{"compound": "charge-compensated Er-doped tetragonal ZrO2 (P42/nmc) with Er on 6.25% of cation sites and vacancies on 1.56% of O sites", "system": "in-plane cell vectors of the polar phase's (001) plane scaled by -2% biaxial strain, own orientation of lowest energy, one special quasi-random Zr30Er2O63 cell", "method": "r²SCAN+rVV10", "mean Z* of Er [e]": 4.00, "mean Z* of Zr [e]": 5.44, "mean Z* of O [e]": -2.72}
{"compound": "monoclinic (P21/c) HfO2 with Er on 6.25% of the cation sites and compensating vacancies on 1.56% of the O sites", "system": "clamped to the polar phase's (111) plane at -2% biaxial strain, in its own lowest orientation, one quasi-random Hf30Er2O63 cell", "method": "r²SCAN+rVV10", "remark": "the monoclinic phase is strongly distorted", "mean Z* of Er [e]": 3.88, "mean Z* of Hf [e]": 5.14, "mean Z* of O [e]": -2.57}
{"compound": "charge-compensated Er-doped tetragonal Hf0.5Zr0.5O2 (P42/nmc) with Er on 6.25% of cation sites and vacancies on 1.56% of O sites", "system": "in-plane cell vectors of the polar phase's (001) plane scaled by 0% biaxial strain, own orientation of lowest energy, one special quasi-random Hf15Zr15Er2O63 cell", "method": "r²SCAN+rVV10", "remark": "the tetragonal cell is distorted, and is tetragonal only on average", "mean Z* of Er [e]": 3.95, "mean Z* of Hf [e]": 5.23, "mean Z* of Zr [e]": 5.34, "mean Z* of O [e]": -2.64}